Calculated properties

Formula & Space group & Case & observed & Method & Remark & Result \\
\hline
HfPd7 & Fm-3m & P = 6 GPa & - & r²SCAN & - & lattice parameter along the a axis 7.821 Å; crystal density 12.82 g/cm^3; nearest-neighbor distance averaged over all atoms 2.765 Å; minimum first-shell distance around Hf 2.765 Å; longest Hf bond length in the first coordination shell 2.765 Å; volume change -2.893 % \\
TiMo2Al2 & P4/mbm & -1.2% biaxial strain in the (110) plane & - & PET-OMat-S (machine-learned potential) & - & volume per atom 15.4 Å^3/atom \\
PrVOSe2 & C2/m & -0.5% biaxial strain in the (001) plane & - & PET-OMat-S (machine-learned potential) & - & volume per atom 19.3 Å^3/atom \\
TeP2 & P-3m1 & P = 1 GPa & - & HSE06+D3(BJ) & - & electronic density of states near the Fermi level (within about 0.2 eV) 0.112 states/eV per atom \\
CsRbCdFeH6 & P3m1 & - & - & HSE & - & effective mass of electrons 1.07 m0 \\
Ca4Mg4Si3Ge & I4mm & +1.5% (001) biaxial strain & - & r2SCAN0 & - & calculated bandgap energy 1.23 eV \\
CeNi2P2 & I4/mmm & +0.8% (100) biaxial strain & - & GGA-PBEsol & - & calculated bandgap energy 0.00 eV \\
Li2ZnTi3O8 & P213 & +0.8% (001) biaxial strain & - & HSE & - & calculated Eg (direct) 4.936 eV \\
Li2MnSnS4 & Pc & - & - & r2SCAN+rVV10 & - & effective mass of electrons 0.84 m0 \\
Cu2NiO2 & C2/c & AFM ↑↓↑↓ & - & HSE & doubtful & calculated bandgap energy 1.82 eV \\
LaGeO2Br & I4mm & - & - & HSE & - & calculated bandgap energy 3.05 eV \\
Ti3NiS6 & R-3 & - & - & PBEsol+DMFT & - & maximum long-time d-shell magnetic moment in the paramagnetic phase 0.314 μ_B; largest instantaneous d-shell magnetic moment 1.503 μ_B; quasiparticle mass renormalisation 1.454 \\
Co2Al2Ge & P-3m1 & - & - & r²SCAN & - & volume per atom 13.2 Å^3/atom \\
Sc3Zn2In & P4/mmm & - & - & PET-OMat-S (machine-learned potential) & - & C44 64.46 GPa; Poisson's ratio from the Hill-averaged bulk and shear moduli 0.275; longitudinal sound velocity vl (polycrystalline) 4.810 km/s; shear sound speed (polycrystalline) 2.679 km/s; Debye temperature ΘD from the average sound velocity 326.8 K \\
IrAu5 & C2/m & - & - & GGA-PBEsol & - & magnetization M 0.06 μ_B/atom \\
C6H15N3O7 & P21 & P = 3 GPa & - & TASK & - & calculated bandgap energy 4.60 eV \\
LaLuAl2O6 & P-3m1 & - & - & r²SCAN & - & crystal density 6.221 g/cm^3; nearest-neighbor distance averaged over all atoms 1.939 Å; lattice parameter along the a axis 3.541 Å; cell length c 11.40 Å; mean Lu-site bond distance (CN = 6) 2.255 Å \\
KCN & Cc & P = 1.5 GPa & KCN (cubic, Fm-3m) at ambient pressure: refractive index 1.41 (at 589 nm) & HSE06+BSE & - & binding energy of the lowest Q = 0 exciton 2.637 eV; excitation energy of the lowest-lying bright excitonic state 4.109 eV; 589 nm reflectivity 5.394 %; n(589 nm) 1.605 \\
SrIrFe & Imma & - & - & SevenNet-0 (machine-learned potential) & without LO-TO splitting & highest optical phonon frequency at Γ 163 cm-1 \\
CuPbSiP3 & Cm & on the lattice of CuGeSiP3 & - & GGA-PBEsol & - & electronic density of states near the Fermi level (within about 0.4 eV) 0.235 states/eV per atom \\
ScTaCo4Ga2 & P-6m2 & - & - & MACE-MPA-0 (machine-learned potential) & - & lowest zone-center optical phonon frequency (negative if imaginary) 92.35 cm-1 \\
MgTaO3 & Cmcm & - & - & HSE & doubtful: it includes the strain energy of another functional's geometry & formation energy from the elements -2.63 eV/atom \\
Ta5Cr2 & R-3m & - & - & r²SCAN & - & lattice parameter along the a axis 4.528 Å; cell length c 19.12 Å; crystal density 14.80 g/cm^3; nearest-neighbor distance averaged over all atoms 2.629 Å; minimum first-shell distance around Ta 2.596 Å; longest Ta bond length in the first coordination shell 3.211 Å \\
VSn2S6 & C2/m & - & - & HSE06+D3(BJ) & - & volume per atom 20.4 Å^3/atom \\